DFT results

Task: estimate the rSCAN result for neutral interstitial Cl (Cl_i) in CsMnBiCl6 in P312 (supercell size: 27 atoms).
Answer: net μ_spin per cell 14 μB and largest on-site spin moment 4.521 μB

Task: estimate the GAM result for a Hg-for-Ag substitution (Hg_Ag) (site 2 of 4) in silver metavanadate in P1 (sublattice concentration 1/8).
Answer: net μ_spin per cell 0.999 μB and largest on-site spin moment 0.270 μB

Task: estimate the r²SCAN+D3(BJ)-ATM result for a neutral Li interstitial in double perovskite Cs2NaSbCl6 in Fm-3m (30-atom cell).
Answer: net μ_spin per cell 1 μB and largest on-site spin moment 0.353 μB

Q: What does PBEsol give for a Sn-for-Sb substitution (Sn_Sb) (next to 1 Al and 3 In) in InAlAsSb in R3m (sublattice concentration 1/8) (remark: doubtful: the moment doesn't fit the electron count, so bands are partly filled on this k-mesh)?
A: The net μ_spin per cell is 0.630 μB and the largest on-site spin moment is 0.087 μB.

Task: estimate the HLE17 result for a Pb-for-As substitution (Pb_As) in cadmium diarsenide in I4122 (sublattice concentration 1/16).
Answer: net μ_spin per cell 0.999 μB and largest on-site spin moment 0.200 μB

Q: What does r2SCAN give for a Mo-for-Sn substitution (Mo_Sn) in cubic tin dioxide in Pa-3 (with 6.25% molybdenum)?
A: The net μ_spin per cell is 1.926 μB and the largest on-site spin moment is 1.273 μB.

Task: estimate the r2SCAN result for a neutral vacancy on the F sublattice (V_F) (site 2 of 5) in NaZr2TiF11 in C2/m (supercell size: 30 atoms).
Answer: net μ_spin per cell 3 μB and largest on-site spin moment 1.400 μB

Q: What does r²SCAN+D3(BJ) give for a vanadium-for-Hf substitution (site 1 of 2) in HfTiS3Se in P-1 (sublattice concentration 1/4) (remark: doubtful: the moment doesn't fit the electron count, so bands are partly filled on this k-mesh)?
A: The net μ_spin per cell is 1.15 μB and the largest on-site spin moment is 1.238 μB.

Q: What does vdW-DF-cx give for a Cu-for-Si substitution (Cu_Si) in zinc silicate phase II (sublattice concentration 1/4)?
A: The net μ_spin per cell is 3 μB and the largest on-site spin moment is 0.928 μB.

Task: estimate the BLYP result for Ba substituting for Cs (site 1 of 2) in Cs3RhF6 in R-3 (1 in 9).
Answer: net μ_spin per cell 1 μB and largest on-site spin moment 0.391 μB

Task: estimate the PBEsol result for a Zn-for-Ga substitution (Zn_Ga) in hexagonal YGaO3 in P63cm (sublattice concentration 1/6).
Answer: net μ_spin per cell 1 μB and largest on-site spin moment 0.153 μB

Q: What does PBEsol give for a Sn-for-I substitution (Sn_I) (site 3 of 4) in BaPdI4O12 in P1 (with 25% tin)?
A: The net μ_spin per cell is 1 μB and the largest on-site spin moment is 0.396 μB.

Q: What does HSE12s give for neutral interstitial Cs (Cs_i) in Cs2IrPdO6 in P-3m1 (supercell size: 30 atoms) (remark: not the ground state)?
A: The net μ_spin per cell is 8 μB and the largest on-site spin moment is 1.446 μB.

Q: What does PBEsol give for an Ir-for-Pt substitution (Ir_Pt) in Cu3Au-type MnPt3 (sublattice concentration 1/24) (remark: doubtful)?
A: The net μ_spin per cell is 32.8 μB.

Task: estimate the HSE06 result for a Mg-for-Cu substitution (Mg_Cu) in KCuH2 in I-42d (sublattice concentration 1/8) (remark: doubtful).
Answer: net μ_spin per cell 1 μB

Q: What does r2SCAN give for a S-for-F substitution (S_F) (site 1 of 3) in NiBF5 in C2/c (sublattice concentration 1/20) (remark: not the ground state)?
A: The net μ_spin per cell is 9 μB and the largest on-site spin moment is 1.770 μB.